First-principles data

At the rev-vdW-DF2 level, the band of the Si-O stretch of OH bonded to Si (the lower in wavenumber of 2 such; one mode per cell) at the reacting site after the step O-Ru(EtCp)* + N2H4 → O-Ru(NHNH2)* + EtCpH (earlier: Ru(EtCp)(dmpd) binds at O-H and loses dmpd as Hdmpd; dmpd = 2,4-dimethylpentadienyl) on hydroxylated (101) face of α-cristobalite SiO₂ with 4.9 OH nm⁻² present as single silanols (slab model with a cell area of 1.6 nm²) (remark: the product may have lower forms) shows a mean length of the stretching bonds of 1.642 Å. According to LC-ωPBE-D3(BJ)/SMD//B3LYP-D4, the aqueous cleavage of the Si-O bond of Si(CH2CH2CF3)(OH)2-OSiH3 (a cluster model of a low-k film or a silane's monolayer) by water (helped by H3PO4) (3 further explicit waters, etchant at 1 mol/L, an alternative to the lowest path found, associative path) (remark: this method missed its lab check) has a Gibbs energy barrier at 25 °C (largest rise from the reactants or any minimum reached first) of 99.7 kJ/mol. According to r2SCAN molecular dynamics, one impact of a neutral 50 eV Ar atom on dimerized Si(100) (2×1) with a single Br chemisorbed on every dimer atom (incident at 30° from the normal, on a line that passes 1.73 Å from Br 2.1 Å above the top and 1.54 Å from Si 1.2 Å below the top, slab at 0 K, at the moment of the greatest force on the projectile) (remark: the slab is thin for this impact; one trajectory, not a mean) has a depth of the projectile (below the host's highest atom, negative above it) of 1.44 Å. According to GGA-PBEsol, perovskite CaTiO3 with 1 Zn for Ti and 2 Nb for Ti in 8 formula units (lowest arrangement found, stress-free, space group P1, pseudocubic axes a ≤ b ≤ c) (remark: the same calculation in PBEsol on the r2SCAN+rVV10 structure missed its lab check) has an optical permittivity along a of 5.77, an optical permittivity along b of 5.79 and an optical permittivity along c of 5.69. At the RPBE on r2SCAN geometries level, a Fe-for-Ta substitution (Fe_Ta) in TaSi₂ (tantalum disilicide) (P6₂22) (remark: not checked against measurements) shows a solution energy (against bulk Fe and bulk Ta) of 1.68 eV. According to HSE06+D3(BJ), an S vacancy with added F near the interface of amorphous SiO2 on monolayer MoS2 (1.5 Å into the monolayer MoS2 from interface 1) (remark: one site in one model) has a net spin moment (charge state 0) of 1 μB, a length of the F atom's shortest bond, to Mo (charge state 0) of 2.131 Å, an intrinsic atomic orbital (IAO) charge of the F atom (charge state 0) of -0.52 e and a largest Hirshfeld spin of one atom, on Mo (charge state 0) of 0.80 μB. According to r2SCAN meta-GGA, the vacancy-Ti pair (v_O–Ti_Hf) in m-hafnia (energetically preferred configuration in each charge state) (remark: not checked against measurements) has a transition level above valence band (+2/+1) of 2.53 eV, a pressure coefficient of the transition level's height above the valence band (+2/+1) of 6 meV/GPa and a pressure coefficient of the transition level's depth below the conduction band (+2/+1) of -1 meV/GPa. According to r2SCAN+rVV10, the Ta(110) surface carrying 26.1 adsorbed oxygen atoms per nm², with no termination before adsorption (in-plane supercell area: 0.92 nm2) (remark: a rebuilt layer, which a real surface needn't reach; this method missed its lab check on level shifts) has a work function of 5.05 eV and a change in work function from the unmodified surface of 0.11 eV. At the CCSD(T)//ωB97X-D3(BJ) level, the gas-phase dissociative electron attachment e⁻ + ZrCl4(OH2) → ZrCl3(OH2)⁻ + Cl (remark: not checked against measurements; a ground state's spin is unsure) shows a thermochemical threshold energy at 0 K of 3.58 eV. According to RPBE on r2SCAN geometries, Os migration by the vacancy mechanism in Al3Sc (Pm-3m) (on Al's site, paired with a vacancy of Al) (remark: the same calculation in r2SCAN missed its lab check) has an activation energy of diffusion at a fixed vacancy concentration of 2.10 eV. At the PBE0-D3(BJ)/SMD//B3LYP-D4 with no outer waters level, the aqueous conversion of [NiCl(H2O)5]²⁺ (octahedral, doublet) to [NiCl(H2O)5]²⁺ (octahedral, quartet) (remark: not checked against measurements; spin-contaminated) shows a standard Gibbs energy change at 25 °C of 12.7 kJ/mol. According to HSEsol, Pd on Zn's site in wurtzite ZnO (P63mc) (in its lowest form at each charge) (remark: not checked against measurements) has a transition level above valence band (0/-1) of 2.42 eV, a pressure coefficient of the transition level's height above the valence band (0/-1) of 1 meV/GPa and a pressure coefficient of the transition level's depth below the conduction band (0/-1) of 13 meV/GPa. According to HSE06 on r2SCAN geometries, cubic SrTiO3 (Pm-3m) with H on 2.08% of the O sites (1.0×10²¹ cm⁻³) (periodic array of neutral dopants, at the undoped r2SCAN lattice, no spin-orbit coupling) (remark: this method missed its lab check) has a Fermi level above the valence band edge of 3.601 eV, an optical effective mass of the electrons of 0.712 m_e and a unscreened plasma energy of 1.42 eV. At the r2SCAN meta-GGA level, Bi at the Σ13 (320)[001] symmetric tilt grain boundary in fcc Cu (substituting for Cu 1.7 Å from the boundary plane, one solute atom per 0.69 nm²) (remark: this method missed its lab check) shows a segregation energy from a substitutional site in bulk Cu (negative if bound) of -0.91 eV. At the HSE06 hybrid DFT level, a Si dangling bond (backed by three Si) near the interface of HfO2 on Si(001) (0.7 Å into the Si from interface 2, the lower (001) face of Si against HfO2, total charge 0, reaction: Si-H + NH3 → Si-NH2 + H2) (remark: one path at one site in one model; an end point may not be fully relaxed; more than one step, with one saddle converged; not checked against measurements) shows a forward barrier of 1.14 eV. At the RPBE on r2SCAN geometries level, the Ga interstitial (Gaᵢ) in Ta₂C (tantalum hemicarbide) (P-3m1) (remark: not checked against measurements; it pushes an atom of C off its site) shows a solution energy (against bulk Ga) of 4.89 eV. At the r2SCAN+rVV10 level, TiO₂:B,H (rutile, 1 B_Ti + 1 H_i in 16 f.u.) (minimum-energy configuration among those examined, no residual stress, sp. gr. P1, rutile parent-cell axes (a ≤ b)) (remark: this method missed its lab check; the rutile cell can't hold a distortion that may lower it; the cell is polar, so this may be a frozen ferroelectric's response; undoped rutile TiO2 comes out much too soft) shows a soft-mode frequency along a of 73 cm-1, a soft-mode frequency along b of 85 cm-1, a soft-mode frequency along c of 88 cm-1, a soft-mode share of the ionic permittivity along a of 0.30, a soft-mode share of the ionic permittivity along b of 0.15 and a soft-mode share of the ionic permittivity along c of 0.12. At the r2SCAN meta-GGA level, V_O + Se near the interface of a-Al₂O₃ on a-InGaZnO₄ (a-InGaZnO₄ side of interface 1, d = 0.2 Å) (remark: one site in one model; includes a wider rearrangement of the stack; not checked against measurements) shows a binding energy (positive if bound) relative to a free Se atom (charge +1 before and after) of 2.05 eV. At the r2SCAN meta-GGA level, an O atom (bonded to 3 In and 1 Zn; 2.99 Å from the defect) at an O vacancy holding one H (charge -1; as H on metal; the missing O was bonded to 3 In; nearest metals In at 1.8 Å, In at 2.0 Å, In at 3.0 Å, In at 3.5 Å and Zn at 3.5 Å) in amorphous In-Zn-O with In:Zn = 2:1 (remark: not checked against measurements; a learned potential made the glass; it may ionize in a larger cell; metals trap two of the electrons, and in HSE06 such forms are almost never as stable as charge +1; includes a lasting rearrangement of the glass; without the cell's charged background, about 0.2 eV higher per unit of positive charge; with the core hole its sign may differ) shows an initial-state O 1s binding-energy shift (relative to its element's mean in the defect-free film) of 0.23 eV and an initial-state O 1s binding-energy shift (relative to the same atom without the defect) of 0.04 eV. At the optB88-vdW//rev-vdW-DF2 level, CH₃OH on Cp-precovered Ir(111) (1.9 Cp/nm²) (periodic surface cell of 1.61 square nanometres) (remark: the same calculation in rev-vdW-DF2 missed its lab check on clean surfaces; the layer has a lower arrangement that the search missed) shows an adsorption energy (negative if bound) of -0.62 eV. According to GGA-PBEsol, FeAl (iron monoaluminide) (Pm-3m) (sheared along [-1-11] on (112), cell otherwise free to relax) (remark: past the first instability in r2SCAN) has a true shear stress (at 10.5% shear strain) of 8.02 GPa, a true shear stress (at 14% shear strain) of 10.0 GPa, a true shear stress (at 17.5% shear strain) of 11.7 GPa, a true shear stress (at 21% shear strain) of 12.7 GPa, a true shear stress (at 22.8% shear strain) of 12.3 GPa and a true shear stress (at 24.5% shear strain) of 11.5 GPa. At the PBEsol on r2SCAN geometries level, a single added Ni atom in borophosphosilicate glass of composition B:P:Si = 3:2:14 (charge state +2, E_F at midgap, averaged over the lowest-energy site of each cell) (remark: not checked against measurements; the glass is a bond-switching model) shows a solution energy (against bulk Ni) of 4.26 eV and a solution energy (against a free Ni atom) of -1.20 eV. According to HSE06 ΔSCF on r2SCAN geometries, the Ti-N pair (Ti_Mg–N_O) in MgO (magnesia) (charge +1, atom: O with 1 Ti at 2.04 Å and 5 Mg at 2.12 to 2.20 Å, 2.0 Å from the defect) (remark: such values missed their lab check) has a core-level O 1s binding-energy shift (relative to the perfect crystal) of 0.82 eV. At the LAK with a full core hole on r2SCAN geometries level, an O atom (of a hydroxyl; neighbours Zn at 2.02 Å (which has 4 O), In at 2.18 Å (6 O), In at 2.37 Å (6 O); H at 0.992 Å; 0.99 Å from the defect) at interstitial H (charge +1; as a hydroxyl; nearest metals Zn at 2.4 Å, In at 2.6 Å, In at 2.7 Å, In at 3.0 Å and In at 3.1 Å) in amorphous In-Zn-O with In:Zn = 5:1 (remark: such values missed their lab check; a learned potential made the glass) shows a shift of the onset of the O K-edge absorption (relative to the same atom without the defect) of 1.77 eV and a shift of the centroid of the O K-edge absorption (relative to the same atom without the defect) of 1.10 eV.